Simulation summary

* TaNbBi2 (Imm2): PW91 (remark: without LO-TO splitting) top optical phonon 203 cm⁻¹
* ScSbSeTe2, atomically thin sheet, -1.2% equibiaxial in-plane strain: PET-OMAD-S (machine-learned potential) (remark: without LO-TO splitting) top optical phonon 246 cm⁻¹
* TeSe3 (P4/mmm, No. 123), under uniaxial strain of +1.6% in the [001] direction, other dimensions fixed: r2SCAN meta-GGA (remark: without LO-TO splitting) top optical phonon 157 cm⁻¹
* Li2TaVO6 (R3, No. 146), keeping the Li2TaNbO6 lattice: MACE-MPA-0 (machine-learned potential) (remark: without LO-TO splitting) top optical phonon 861 cm⁻¹
* rock-salt ZrN (Fm-3m): DFT (PBE) (remark: without LO-TO splitting) top optical phonon 477 cm⁻¹
* δ-tungsten mononitride: DFT (PBEsol) (remark: without LO-TO splitting) top optical phonon 499 cm⁻¹
* ordered Ru2Sb0.5P0.5 (P4mm, No. 99): PET-OMat-S (machine-learned potential) (remark: without LO-TO splitting) top optical phonon 411 cm⁻¹
* CoNiB (Ima2, No. 46): PET-OMat-S (machine-learned potential) (remark: without LO-TO splitting) top optical phonon 505 cm⁻¹